DFT results

Within DFT-HSE06, a substitutional iron impurity at the chromium site (FeCr) in C15 NbCr2 [#227] (1 of 16 replaced) is found to have a density of states within about 0.4 eV of the Fermi level of 0.663 states/eV per atom.

A15 Nb3Ir was studied in HISS, where its density of states within about 0.4 eV of the Fermi level equals 0.444 states/eV per atom.

Within SOGGA11, a substitutional zinc impurity at the aluminum site (ZnAl) in MoSi2-type Au2Al [#139] (1 of 16 replaced) is found to have a density of states within about 0.4 eV of the Fermi level of 0.256 states/eV per atom.

Within DFT-PBEsol, a neutral yttrium vacancy defect (VY) (14-fold site) in Y3Si [#62] (cell size N_atoms = 32) is found to have a density of states within about 0.4 eV of the Fermi level of 1.279 states/eV per atom.

Within DFT-r2SCAN, TaCo4Ag [#216] is found to have a density of states within about 0.4 eV of the Fermi level of 0.960 states/eV per atom, a spin polarisation near the Fermi level of -53.89 % and a largest spin moment on one atom of 1.582 μB.

Within r2SCAN+rVV10, Sc3Ni2Ga [#123] is found to have a density of states within about 0.4 eV of the Fermi level of 0.612 states/eV per atom.

A substitutional silver impurity at the copper site (AgCu) (site 1 of 4) in Mg3YCu8 [#8] (1 of 24 replaced) was studied in DFT-HSE06, where its density of states within about 0.4 eV of the Fermi level equals 0.381 states/eV per atom.

BaLaPd2P2 [#12] was studied in vdW-DF-C09, where its density of states within about 0.4 eV of the Fermi level equals 0.328 states/eV per atom.

Within DFT-PBEsol, LaYSi2 [#38] is found to have a density of states within about 0.4 eV of the Fermi level of 0.647 states/eV per atom, a shear modulus (Hill average) of 54.25 GPa, a Young's modulus (Hill average) of 132.8 GPa, a highest zone-centre vibration of the computed cell of 350.1 cm⁻¹, an energy of mixing from LaSi and YSi in the Cmcm structure of 36.79 meV/atom and a Poisson's ratio (Hill average) of 0.224.

Within DFT-r2SCAN, La5As4Sb [#71] is found to have a density of states within about 0.4 eV of the Fermi level of 0.105 states/eV per atom.

Mn substituting for Mo in TaMoSi [P-62m] (1 in 9) was studied in r2SCAN+rVV10, where its density of states within about 0.4 eV of the Fermi level equals 0.319 states/eV per atom.

A substitutional manganese impurity at the titanium site (MnTi) (site 5 of 5) in HfTi5C2N4 [#25] (1 of 20 replaced) was studied in DFT-HSE06, where its density of states within about 0.4 eV of the Fermi level equals 0.252 states/eV per atom, its spin polarisation near the Fermi level equals -5.10 %, its net spin moment of the cell equals 4.111 μB and its largest spin moment on one atom equals 4.179 μB.

Within DFT (LDA), HfZrPt12Ag2 [I4/mmm] is found to have a density of states within about 0.4 eV of the Fermi level of 0.791 states/eV per atom.

Within vdW-DF3-opt2, Nb5As4 [#87] is found to have a density of states within about 0.4 eV of the Fermi level of 0.451 states/eV per atom.

Within DFT-HSE06, a neutral iridium vacancy defect (VIr) in SrIrZnGa [#160] (cell size N_atoms = 32) is found to have a density of states within about 0.4 eV of the Fermi level of 0.383 states/eV per atom.

Within GFN1-xTB (tight binding), a substitutional vanadium impurity at the niobium site in NbS [#164] (1 of 18 replaced) is found to have a density of states within about 0.4 eV of the Fermi level of 1.747 states/eV per atom.

HfFeRhIn [F-43m] was studied in DFT-PBEsol, where its density of states within about 0.4 eV of the Fermi level equals 0.444 states/eV per atom.

Cl substituting for Se (site 1 of 2) in Y4ZnSe3 [I4/mmm] (1 in 12) was studied in DFT (LDA), where its density of states within about 0.4 eV of the Fermi level equals 0.491 states/eV per atom.

Within TM, BaLa8Ir4 [#12] is found to have a density of states within about 0.4 eV of the Fermi level of 0.931 states/eV per atom.

A neutral selenium-on-tungsten antisite (SeW) (next to 5 S and 1 Se) in TaW3S7Se [#6] (cell size N_atoms = 24) was studied in TASK, where its density of states within about 0.4 eV of the Fermi level equals 0.312 states/eV per atom.

Within DFT-PBEsol, a substitutional bismuth impurity at the lead site (BiPb) in PbRu2TiO6 [#146] (1 of 4 replaced) is found to have a density of states within about 0.4 eV of the Fermi level of 0.568 states/eV per atom, a spin polarisation near the Fermi level of -33.89 %, a net spin moment of the cell of 6.826 μB and a largest spin moment on one atom of 0.600 μB.

Within GAM, a neutral vanadium vacancy defect (Va_V) (site 1 of 2) in V2Mn4GeSi [#123] (cell size N_atoms = 32) (remark: doubtful) is found to have a density of states within about 0.4 eV of the Fermi level of 0.658 states/eV per atom, a spin polarisation near the Fermi level of -39.90 %, a net spin moment of the cell of 13.04 μB and a largest spin moment on one atom of 2.003 μB.

Within vdW-DF-cx, a substitutional platinum impurity at the copper site (PtCu) (site 2 of 2) in famatinite-type Cu3SbSe4 (1 of 12 replaced) is found to have a density of states within about 0.4 eV of the Fermi level of 0.440 states/eV per atom.

Within vdW-DF3-opt1, a neutral sulfur vacancy defect (VS) (site 4 of 5) in Hf2TaS5Te [#156] (cell size N_atoms = 36) is found to have a density of states within about 0.4 eV of the Fermi level of 0.469 states/eV per atom.

A substitutional cadmium impurity at the gold site (CdAu) (site 1 of 3) in Ba4SrAu5 [#123] (20% Cd doping) was studied in r2SCAN+SOC, where its density of states within about 0.4 eV of the Fermi level equals 0.718 states/eV per atom.

Within DFT (LDA), a neutral lithium interstitial (Li_i) in Ag3As2O8 [#2] (cell size N_atoms = 26) is found to have a density of states within about 0.4 eV of the Fermi level of 0.313 states/eV per atom.

Within DFT-r2SCAN, Mg2IrCuO6 [#146] is found to have a density of states within about 0.4 eV of the Fermi level of 0.566 states/eV per atom.

Within vdW-DF, a neutral platinum vacancy defect (VPt) (next to 6 In, 4 Pd and 2 Pt) in PtPdIn [#12] (cell size N_atoms = 36) is found to have a density of states within about 0.4 eV of the Fermi level of 0.368 states/eV per atom.

Within DFT-HSE06, a neutral gallium vacancy defect (VGa) (5-fold site) in CaZnGa3 [#119] (cell size N_atoms = 25) is found to have a density of states within about 0.4 eV of the Fermi level of 0.266 states/eV per atom.

Within rVV10, a substitutional chlorine impurity at the sulfur site (ClS) (site 4 of 8) in Ta2NbWS8 [#156] (1 of 32 replaced) is found to have a density of states within about 0.4 eV of the Fermi level of 0.476 states/eV per atom.

Within DFT-PBEsol, a neutral tantalum vacancy defect (VTa) in Ti2NbTa2C5 [#166] (cell size N_atoms = 40) is found to have a density of states within about 0.4 eV of the Fermi level of 0.280 states/eV per atom.

A neutral Ni-on-Ge antisite (9-fold site) in Sc3Ni4Ge4 [Immm] (33-atom cell) was studied in DFT-PBEsol (remark: doubtful: the average over energy may be far from the value at the Fermi level itself, and can even change the other way), where its density of states within about 0.4 eV of the Fermi level equals 0.598 states/eV per atom.